First-principles data

## tetragonal SrSnP (P4/nmm, tetragonal)
r²SCAN+rVV10 results
volume: 28.3 Å³/atom

## CsNaAu2 (Pnma)
r2SCAN results
volume: 32.2 Å³/atom

## HfCo2Al5 (I4/mmm)
r2SCAN results
volume: 14.1 Å³/atom

## triclinic Li$_{3}$Mn$_{3}$Ti$_{2}$O$_{10}$ (P$\bar{1}$, triclinic)
r²SCAN+U results
volume: 10.3 Å³/atom

## rhombohedral UNpO$_{4}$ (R$\bar{3}$m, rhombohedral)
r²SCAN+U results
volume: 13.6 Å³/atom

## rhombohedral RbPaTe$_{2}$ (R$\bar{3}$m, rhombohedral)
r²SCAN+rVV10 results
volume: 37.1 Å³/atom

## orthorhombic Fr$_{2}$CoSiO$_{4}$ (Cmc2$_{1}$, orthorhombic)
r²SCAN+U results
volume: 19.6 Å³/atom

## Au2InBi (Pm)
r2SCAN results
volume: 23.1 Å³/atom

## triclinic C$_{26}$H$_{26}$BrN$_{3}$O$_{3}$ (P1, triclinic)
r²SCAN+rVV10 results
volume: 9.7 Å³/atom

## orthorhombic CsNaSe$_{3}$ (Cmc2$_{1}$, orthorhombic)
r²SCAN+rVV10 results
volume: 31.1 Å³/atom

## monoclinic AcGaHfO$_{5}$ (C2/c, monoclinic)
r2SCAN results
volume: 14.4 Å³/atom

## hexagonal CsPtO$_{3}$ (P6$_{3}$/mmc, hexagonal)
r2SCAN results
volume: 18.9 Å³/atom

## tetragonal PuAuBi$_{2}$ (P4/nmm, tetragonal)
r²SCAN+rVV10 results
volume: 26.0 Å³/atom

## cubic MgRuCuSn (F$\bar{4}$3m, cubic)
r2SCAN results
volume: 15.6 Å³/atom

## orthorhombic Ni$_{5}$CuGa$_{6}$ (Cmmm, orthorhombic)
r2SCAN results
volume: 12.1 Å³/atom

## trigonal Ni$_{2}$IrTe$_{6}$ (P$\bar{3}$1m, trigonal)
r²SCAN+rVV10 results
volume: 23.4 Å³/atom